DFT results

compound & space group & theory & remark & formation energy per atom [eV/atom] \\
\hline
YScAgCu & #99 & r2SCAN+SOC & doubtful: it includes the strain energy of another functional's geometry & -0.28 \\